Simulation summary

| Formula | Symmetry | System | Theory | Remark | Static dielectric constant κ |
|---|---|---|---|---|---|
| monoclinic Cs₂UO₂Cl₄ | C2/m, No. 12 | +0.75% isotropic strain within the (001) plane | r2SCAN+D4 | - | 5.9 |
| tetragonal AuAlGeSe₄ | I-4, No. 82 | - | PBEsol | doubtful | 13.9 |
| monoclinic ZnBr₃ | C2, No. 5 | - | PBEsol | - | 6.2 |
| rhombohedral NaNCO | R3m, No. 160 | - | PBEsol | - | 4.4 |
| rhombohedral Ca₄PdS₆ | R-3c, No. 167 | - | PBEsol | doubtful | 30.2 |
| hexagonal LiIBr₂ | P6₃/mmc, No. 194 | - | PBEsol | doubtful | 12.0 |
| ScAl6BN8 | P3m1 | - | PBEsol | - | 13.6 |
| tetragonal K₂CdTiO₄ | I-4, No. 82 | - | PBEsol | - | 10.4 |
| orthorhombic ThTeF₂ | Pmmn, No. 59 | - | PBEsol | doubtful | 21.4 |
| Ag2CdBr2I2 | P1 | - | PBEsol | - | 7.1 |
| rhombohedral InGaCdO₄ | R3m, No. 160 | lattice fixed to that of InGaZnO₄ | PBEsol | doubtful | 10.3 |
| KBaAs | F-43m | - | LDA | doubtful | 10.2 |